{"formula": "LiCrNH", "sg": "P4/mmm", "xc": "r2SCAN", "magnetization M [μB per atom]": 0.0}
{"formula": "Sc2NiGa8", "sg": "P4/mmm", "xc": "r2SCAN", "magnetization M [μB per atom]": 0.0}